Computed values

* TiW2 (Fd-3m), neutral W vacancy, 24-atom cell, Ti-rich: r2SCAN meta-GGA energy of formation 3.4 eV
* PtBr2I2 (P-1): rVV10 calculated largest eigenvalue gap in the neighborhood of the Fermi level 0.610 eV, calculated electronic gap between occupied and empty levels 0.610 eV
* SrAgAl6 (P4/mmm): r2SCAN meta-GGA mean density of states in a window of roughly ±0.4 eV centred on E_F 0.248 states/eV per atom
* monoclinic Ba6ZnIn3Ge4 (C2, monoclinic): PET-MAD-S 1.6 (machine-learned potential) Hill-averaged shear modulus G_H 20.38 GPa, isotropic Young's modulus in the Voigt–Reuss–Hill (VRH) scheme 51.01 GPa, largest normal-mode wavenumber at the simulation cell's Brillouin-zone center 185.0 cm-1, Ba3Zn2Ge2–Ba3In2Ge2 mixing energy (Immm endmembers as reference) -7.043 meV per atom, Poisson's ratio (Hill) 0.252, aggregate compressional wave velocity V_P 3.370 km/s
* tetragonal Nb5Te4 (I4/m, tetragonal), Al_Nb defect (7-fold site), 10% Al: HSE06 hybrid DFT mean density of states in a window of roughly ±0.4 eV centred on E_F 0.300 states/eV per atom
* Sc5Al3 (C2/m): r2SCAN+SOC mean density of states in a window of roughly ±0.4 eV centred on E_F 0.939 states/eV per atom
* monoclinic Mg3Cd2Zn3O8 (Pm, monoclinic), V_Cd[0] defect (site 2 of 2), 32-atom cell: r2SCAN+D3(BJ)-ATM net spin magnetic moment per cell 2 μ_B, maximum spin magnetic moment on a single atom 0.669 μ_B
* monoclinic In3Al3SeSTe4 (Cm, monoclinic): DFT-LDA calculated VBM–CBM gap 1.1 eV